Calculated properties

Compound & System & Theory & Remark & Length of the O–H bond [Å] & Length of the O–Al bond [Å] & r(H···O) as hydrogen-bond donor [Å] \\
\hline
OH-terminated amorphous Al2O3 (7.2 OH nm⁻²) & surface O atom (bonded to H and 2 Al; donating an H bond to O; 2.5 Å below the adsorbate-free surface's top heavy atom) beside intact adsorbed TiBr4, coverage 0.90 per nm² & r²SCAN+rVV10 & one small patch, and a learned potential made the glass; the surface is metastable, as it has a lower form; partly dissociated, with a bond stretched by over 18%; a bond of the surface opens & 1.01 & 1.79 & 1.62 \\